## tetragonal Cu<sub>4</sub>AgAl<sub>5</sub> (P4/mmm, tetragonal), under uniaxial strain of +1.2% in the [110] direction
HSEsol results
computed E<sub>g</sub>: 0.00 eV

## monoclinic MgZn<sub>2</sub>InGaO<sub>6</sub> (Pm, monoclinic), (001) biaxial strain, ε = +0.5%
PBEsol results
hole effective mass (harmonic mean over directions): 0.848 m_e
E<sub>strained</sub> − E<sub>unstrained</sub>: 0.498 meV atom⁻¹
avg. in-plane stress (+ = tension): 1.444 GPa

## BaScAgTe3 (Cmcm)
r2SCAN results
cell volume per atom: 31.0 A^3/atom

## Rb2TlCl5 (I4mm)
HSE06 results
computed E<sub>g</sub>: 3.48 eV

## Nb4W5 (I4/mmm), +3.6% uniaxial strain along [110]
r2SCAN results
density of states within about 0.2 eV of the Fermi energy: 0.563 states/eV per atom
E<sub>strained</sub> − E<sub>unstrained</sub>: 13.23 meV atom⁻¹
stress along the uniaxial loading direction (positive for tension): 7.470 GPa

## Ge3Si3C2 (Pmm2), -2.4% uniaxial strain along [001]
PBEsol results
R(589 nm): 37.47 %
refractive index n (λ = 589 nm): 4.075
Im(ñ) at 589 nm: 0.558
refractive index n (λ = 193 nm): 1.274
Im(ñ) at 193 nm: 2.860

## C4OS5 (Pc)
rVV10 results
computed E<sub>g</sub>: 1.47 eV

## monoclinic BaV<sub>3</sub>O<sub>8</sub> (C2/m, monoclinic), cell parameters taken from CaV<sub>3</sub>O<sub>8</sub>
HSE06 results
net magnetization: 0.08 μB per atom

## caesium silver bismuth chloride double perovskite, (001) biaxial strain, ε = -1.5%
HSE06 results
computed lowest direct bandgap: 3.863 eV
hole effective mass (harmonic mean over directions): 0.421 m_e
E<sub>strained</sub> − E<sub>unstrained</sub>: 1.950 meV atom⁻¹
avg. in-plane stress (+ = tension): -0.648 GPa

## monoclinic BaPbHgO<sub>2</sub>Br<sub>2</sub> (Cm, monoclinic)
r2SCAN results
cell volume per atom: 25.3 A^3/atom

## AlSiO3 (P-31m), +1.5% biaxial strain in the (0001) plane
GLLB-SC results
CBM effective mass: 2.34 m_e

## orthorhombic Ag<sub>3</sub>AlF<sub>8</sub> (C222, orthorhombic)
PBEsol results
cell volume per atom: 15.4 A^3/atom

## Cu2ZnSiS4 (Pmn21), +4.5% uniaxial strain along [010], other dimensions held
r2SCAN0 results
computed E<sub>g</sub>: 3.56 eV
expt.: unstrained Cu2ZnSiS4 (orthorhombic, wurtzite-derived, Pmn21): band gap 3.04 eV

## CaAu4In2 (I4/mmm), -3% biaxial strain in the (100) plane
PBEsol results
cell volume per atom: 19.6 A^3/atom

## monoclinic PtCoAl (C2/m, monoclinic)
LDA results
net magnetization: 0.32 μB per atom

## hexagonal UPt<sub>2</sub>Sn (P6<sub>3</sub>/mmc, hexagonal), (0001) biaxial strain, ε = +2.4%
BEEF-vdW results
density of states within about 0.2 eV of the Fermi energy: 1.247 states/eV per atom
spin polarization near the Fermi level: 36.85 %
maximum spin magnetic moment on a single atom: 2.166 μ_B

## trigonal PdCo<sub>3</sub>Ni<sub>4</sub>Ge<sub>4</sub> (P3m1, trigonal)
PBEsol+DMFT results
largest long-lived d-shell local moment in the paramagnetic state: 0.316 μ_B
largest instantaneous d-shell magnetic moment: 1.440 μ_B
quasiparticle mass enhancement 1/Z: 1.495

## monoclinic Pb<sub>3</sub>Ge<sub>5</sub>Se<sub>2</sub>Te<sub>6</sub> (Cm, monoclinic), under uniaxial strain of +1% in the [100] direction
PBEsol results
remark: doubtful: the gap is so narrow that the bands may be inverted
hole effective mass (harmonic mean over directions): 0.121 m_e

## tetragonal NbZn<sub>2</sub>Co (P4/mmm, tetragonal)
PBEsol results
cell volume per atom: 13.6 A^3/atom

## Ti3Mg5 (Pmmm)
PBEsol results
net magnetization: 0.25 μB per atom

## monoclinic W<sub>4</sub>CuAgGa<sub>2</sub> (Pm, monoclinic)
LDA results
computed E<sub>g</sub>: 0.00 eV

## rhombohedral NaErTe<sub>2</sub> (R-3m, rhombohedral)
MACE-MPA-0 (machine-learned potential) results
cell volume per atom: 31.8 A^3/atom

## triclinic FeTeCl<sub>7</sub> (P1, triclinic), P = 8 GPa
r2SCAN results
maximum spin magnetic moment on a single atom: 3.803 μ_B

## cubic V<sub>3</sub>PdN (Pm-3m, cubic)
HSE06 results
incompressibility: 260 GPa